Computed values

According to DFT (r2SCAN), interstitial F in TiSi2 in Fddd (most stable site with zero-point energy, F next to 2 Si and 1 Ti, F taken from F2 gas) (remark: not checked against measurements) has a solution energy (with zero-point energy) of -0.15 eV. At the PBEsol on r²SCAN geometries level, an extra Mo atom in amorphous Ta36Si14N50 (relaxed from the largest voids, mean over sites) (remark: not checked against measurements; a learned potential made the glass; the glass settled further at some sites) shows a solution energy (against bulk Mo) of 0.27 eV. According to PBEsol on rescaled r²SCAN geometries, one F atom captured by the N monovacancy in trigonal ditantalum nitride (Ta2N) in P-31m (lowest-energy N site, F coordinated by 4 Ta and 2 N, vacancy formation energy included, F referenced to F2 gas and N to the pure element) (remark: not checked against measurements) has a solution energy (without zero-point energy) of 2.59 eV and a solution energy (with zero-point energy from r2SCAN) of 2.65 eV. According to optB86b-vdW on r²SCAN geometries, Cu on N's site in TiN in Fm-3m (remark: not checked against measurements) has a solution energy (against bulk Cu and N2) of 6.19 eV.